According to r2SCAN with a full core hole, an O atom (neighbours Zn at 1.90 Å (which has 3 O), Zn at 2.00 Å (4 O), Zn at 2.01 Å (4 O), In at 2.18 Å (6 O)) in amorphous InGaZnO4 (defect-free, quenched sample 8, 1 eV broadening, energy scale calibrated to ZnO's measured peak) (remark: not checked against measurements; a learned potential made the glass) has a peak cross-section of the O K-edge absorption (1st of 3 peaks) of 0.99 Mb, a peak cross-section of the O K-edge absorption (2nd of 3 peaks) of 1.04 Mb and a peak cross-section of the O K-edge absorption (3rd of 3 peaks) of 0.40 Mb.